Crystal; Symmetry; System; Functional; Result; measured
Ir4Cd; R-3m; +1.5% biaxial strain in the (0001) plane; LAK; mean density of states in a window of roughly ±0.2 eV centred on EF 0.881 states/eV per atom; -
bismuth iron oxide; #160; pressure: 4 GPa; r²SCAN; "mean density of states in a window of roughly ±0.2 eV centred on EF 0.383 states/eV per atom; electron spin polarization in an energy window around EF -47.62 %; largest local magnetic moment (spin contribution) 3.610 Bohr magnetons"; BiFeO3 (R3c) at ambient pressure: ordered moment = 3.8 μB (for Fe, approximate)